Simulation summary

crystal & symmetry & method & remark & atomic volume [Å3/atom] \\
\hline
Pt$_{6}$Ga$_{8}$Si & R$\bar{3}$ & r²SCAN & - & 16 \\
CsRbAg6S4 & C2/m & MACE-MPA-0 (machine-learned potential) & - & 32 \\
Ga$_{4}$NPAs$_{2}$ & I$\bar{4}$2m & PET-OMat-S (machine-learned potential) & - & 19 \\
Zn2SiGeP4 & Pm & r²SCAN & - & 20 \\
ordered Y$_{4}$Te$_{0.5}$Se$_{0.5}$S$_{4}$ & P$\bar{1}$ & r²SCAN & - & 25 \\
Nb$_{4}$CrN$_{5}$ & I4/m & PBEsol & - & 10 \\
Ta3W2Mo & P4/mmm & PBEsol & - & 16 \\
ZrPd$_{5}$Ag$_{2}$ & I4/mmm & PBEsol & - & 16 \\
MnFe$_{3}$Co$_{3}$ & R3m & MACE-MPA-0 (machine-learned potential) & - & 11 \\
Pb$_{2}$FeBiO$_{6}$ & C2/m & PBEsol & not the ground state & 13 \\
BaSr$_{4}$Nb$_{4}$O$_{15}$ & P3m1 & r²SCAN & - & 14 \\
SnTe$_{2}$ & P$\bar{3}$m1 & PET-OMat-S (machine-learned potential) & doubtful: it relaxed to a cell whose proportions differ from the given one's by over 8% & 32 \\
Cs$_{2}$TaI$_{6}$ & Fm$\bar{3}$m & PET-OMat-S (machine-learned potential) & - & 47 \\
TiIrSi & P$\bar{6}$2m & PET-MAD-S 1.6 (machine-learned potential) & - & 14 \\
Mg$_{3}$CdZn$_{2}$Te$_{3}$S$_{3}$ & Pm & MACE-MPA-0 (machine-learned potential) & - & 28 \\
ordered Ta$_{0.75}$Nb$_{0.25}$O$_{2}$F & Pmm2 & r²SCAN & - & 15 \\
YAgCu & I4mm & PET-OMAD-S (machine-learned potential) & - & 19 \\
Zn$_{7}$S$_{3}$Te$_{2}$Se$_{2}$ & Imm2 & r²SCAN & - & 23 \\
W$_{6}$CoRh$_{5}$ & P1 & PBEsol & - & 14 \\
ordered MnAl$_{0.75}$Ga$_{0.25}$Ge & I4mm & PET-OMat-S (machine-learned potential) & - & 15 \\
Zn$_{3}$CdHg$_{2}$O$_{6}$ & Cm & HSE06 & - & 13 \\
ZnCd$_{5}$O$_{6}$ & P31m & r2SCAN+SOC & - & 15 \\
Hf$_{3}$Ti$_{3}$CoSb$_{2}$ & P$\bar{6}$2m & HSE12s & - & 19 \\
MgCdZn2Te4 & R3m & PBEsol & - & 31 \\
LaCuHf$_{2}$N$_{4}$ & Cmcm & PET-OMAD-S (machine-learned potential) & - & 12 \\
La3ScAl4O12 & Im-3m & MACE-MPA-0 (machine-learned potential) & - & 11 \\
BaIn & Cmcm & PBEsol & - & 34 \\
CsKPtTe2 & Imm2 & HISS & - & 36 \\
BaSr$_{5}$S$_{3}$I$_{6}$ & Cm & rVV10 & - & 38 \\
Hf$_{2}$TiVN$_{4}$ & R$\bar{3}$m & PBEsol & - & 10 \\
Be2Zn4TeSe5 & Cm & HSE06 & - & 22 \\
Mg$_{4}$Pd$_{2}$Ag$_{3}$ & P$\bar{3}$m1 & MACE-MPA-0 (machine-learned potential) & - & 17 \\